Calculated properties

Calculations on C10H16N2O8 [#2] with r2SCAN+rVV10 (remark: without LO-TO splitting) yield a highest phonon wavenumber at q = 0 (without LO–TO splitting) of 3284 cm^-1. With r²SCAN, we obtain for Cu2NiSiS4 [#42] (remark: without LO-TO splitting) a highest phonon wavenumber at q = 0 (without LO–TO splitting) of 491 cm^-1. Calculations on pyrite-type zinc diselenide with r²SCAN (remark: without LO-TO splitting) yield a highest phonon wavenumber at q = 0 (without LO–TO splitting) of 274 cm^-1. With r²SCAN, we obtain for scandium(III) selenide [#70] (remark: without LO-TO splitting) a highest phonon wavenumber at q = 0 (without LO–TO splitting) of 299 cm^-1. Calculations on La5YN6 [#12] with r²SCAN (remark: has imaginary modes; without LO-TO splitting) yield a highest phonon wavenumber at q = 0 (without LO–TO splitting) of 496 cm^-1. With r²SCAN, we obtain for ScRu2 [#194] (remark: without LO-TO splitting) a highest phonon wavenumber at q = 0 (without LO–TO splitting) of 303 cm^-1. Calculations on Ti4O3F9 [C2] with PBEsol+U (remark: has imaginary modes; without LO-TO splitting) yield a highest phonon wavenumber at q = 0 (without LO–TO splitting) of 890 cm^-1. With r²SCAN, we obtain for Mn2Co21B6 [#225] (remark: without LO-TO splitting) a highest phonon wavenumber at q = 0 (without LO–TO splitting) of 568 cm^-1.